Simulation summary

crystal	system	functional	remark	result
Ru(0001), with a quarter layer of O in hcp hollows (2×2)	surface Ru atom (bonded to 9 Ru, and to C of the adsorbate; 1.2 Å below the adsorbate-free surface's top heavy atom) beside the adsorbed product of the step RuCp2 → Ru(C5H5)* + C5H5*, coverage 0.99 per nm²	RPBE ΔSCF on r²SCAN+rVV10 geometries	its lab check passed, but had no case like this; the product may have lower forms	Ru 3d5/2 binding energy (referenced to the Fermi level, calibrated to one measured line) 279.68 eV; ΔBE(Ru 3d5/2) vs. the substrate peak -0.31 eV
bare RuAl (110) substrate	surface Ru atom (bonded to 6 Al and 4 Ru, and to C of the adsorbate; 0.1 Å above the adsorbate-free surface's top heavy atom; one of 2 alike) beside intact adsorbed CF, coverage 1.00 per nm²	r²SCAN ΔSCF on r²SCAN+rVV10 geometries	its lab check passed, but had no case like this; its calibration, in a metal, may not carry over; at best metastable, as a reacted form is lower	Ru 3d5/2 binding energy (referenced to the Fermi level, calibrated to one measured line) 279.13 eV